Computed values

According to HSE, Na$_{2}$Ge$_{2}$S$_{5}$ in Cmcm, orthorhombic has a computed E$_{gap}$ of 3.69 eV.

According to r²SCAN, the (20-1) surface of Sc8C2N3 in C2/m has a surface energy of 1.29 J m-2.

At the HSE level, 8H hexagonal BaMnO$_{3}$ (remark: without scattering by spins) shows a HSE06 lattice thermal conductivity in the a direction at 300 K from the phonon BTE of 3.36 W/m-K, a HSE06 phonon thermal conductivity in the b direction at 300 K from Boltzmann transport theory of 3.36 W/m-K, a lattice thermal cond. κ$_{latt}$ ∥ c (T = 300 K, HSE06, Boltzmann eq.) of 4.39 W/m-K, a κ$_{L}$,avg (300 K, isotopically pure, BTE, HSE06) of 3.75 W/m-K and a κ$_{L}$ along the highest-κ$_{L}$ direction (BTE, HSE06, 300 K) of 4.39 W/m-K.

At the r2SCAN+D3 level, SrI2 in Pbca (remark: with a line 65% as strong at 61 cm⁻¹) shows a position of the strongest Raman peak above 50 cm⁻¹ of 106 cm-1.

At the r2SCAN+rVV10, for the best-conducting or the mean polarisation level, KIn4 in I4/mmm (wavelength: 633, thickness: 10) (remark: above a zero of ε1 at 1.10 eV that is too damped to count) shows an energy ħω_pl of the lowest plasma resonance (highest-conductivity or mean polarisation) of 10.55 eV.

At the r²SCAN level, Au$_{2}$TiAl in Fm$\bar{3}$m, cubic shows a ρ$_{calc}$ of 11.81 g/cc, a ΔE vs. competing phases of 41 meV atom⁻¹, an E$_{coh}$ of 4.24 eV/atom and a density of states at the Fermi energy of 0.45 per eV per atom.

At the r²SCAN level, Hf$_{3}$C$_{2}$As in P6$_{3}$/mmc, hexagonal (wavelength: 550, thickness: 10) shows a CIE b* of 11, a C* (CIE L*C*h) of 13, a fraction of incident solar radiation absorbed by a flat surface of 49 %, a daylight transmittance at a film thickness of 10 nm of 21 %, a width of the spectral range with hyperbolic behavior of 0.56 eV and a reflectance difference between polarizations at 550 nm of 1 points.

According to r²SCAN, Sr$_{2}$Sc$_{2}$Sn$_{2}$O in I4/mmm, tetragonal has a K$_{0}$ of 56 GPa.